Calculated properties

## HfZrO4 (space group Pc), W on Hf's site, an ordered alloy, in its lowest form at each charge
DFT-HSE06 results
remark: the supercell may bias an open shell's anisotropy; it may have changed its form; not checked against measurements
ε(+1/0) − E_VBM at +2% biaxial (001) strain: 3.502 eV

## 4H-SiC, arsenic atom occupying a silicon lattice site paired with an oxygen atom occupying a carbon lattice site, lowest formation energy configuration for each q
DFT-HSE06 results
remark: the pair may not be bound; its two charges lie on unlike sites or axes; a charge isn't stable at this strain; not checked against measurements
ε(+3/+2) − E_VBM at +2% biaxial (001) strain: -0.261 eV
defect level E(+3/+2) − Ev in the most stable orientation, uniaxially stressed along [100] to -1% strain: -0.029 eV
defect level E(+3/+2) − Ev in the most stable orientation, uniaxially stressed along [100] to +1% strain: -0.060 eV

## alpha-quartz SiO2 (space group P3221), mercury atom occupying a silicon lattice site, lowest formation energy configuration for each q
DFT-HSE06 results
remark: the supercell may bias an open shell's anisotropy; it may have changed its form; not checked against measurements
ε(-1/-2) − E_VBM at +2% biaxial (001) strain: 3.681 eV

## wurtzite GaN (space group P63mc), Sb on N's site, in its lowest form at each charge
DFT-HSE06 results
remark: the spin is unsure; it may have changed its form; not checked against measurements
ε(+2/+1) − E_VBM at +2% biaxial (001) strain: 0.461 eV

## beta-Si3N4 (space group P63/m), B on Si's site, in its lowest form at each charge
DFT-HSE06 results
remark: the supercell may bias an open shell's anisotropy; it may have changed its form; not checked against measurements
ε(0/-1) − E_VBM at +2% biaxial (001) strain: 1.141 eV

## w-AlN, oxygen atom occupying a nitrogen lattice site paired with a nitrogen vacancy, lowest formation energy configuration for each q
DFT-HSE06 results
remark: it may have changed its form; not checked against measurements
ε(+1/0) − E_VBM at +2% biaxial (001) strain: 3.584 eV

## ZnGaInO4 (space group P2/m), manganese atom occupying a gallium lattice site, cation-ordered cell, minimum-energy defect configuration for every charge state
DFT-HSE06 results
remark: the supercell may bias an open shell's anisotropy; a charge isn't stable at this strain; not checked against measurements
ε(0/-1) − E_VBM at +2% biaxial (001) strain: 2.806 eV

## baddeleyite-type HfO2, silicon atom occupying a hafnium lattice site paired with a nitrogen interstitial, lowest formation energy configuration for each q
DFT-HSE06 results
remark: a charge isn't stable at this strain; not checked against measurements
ε(+1/-1) − E_VBM at +2% biaxial (001) strain: 2.473 eV

## monoclinic ZrO2, hydrogen interstitial paired with a hydrogen interstitial, lowest formation energy configuration for each q
DFT-HSE06 results
remark: the pair may not be bound; it may have changed its form; not checked against measurements
ε(+2/0) − E_VBM at +2% biaxial (001) strain: 3.537 eV

## α-Al2O3 (space group R-3c), C on Al's site next to F on O's site, in its lowest form at each charge
DFT-HSE06 results
remark: the supercell may bias an open shell's anisotropy; a charge isn't stable at this strain; not checked against measurements
ε(+2/+1) − E_VBM at +2% biaxial (001) strain: 4.430 eV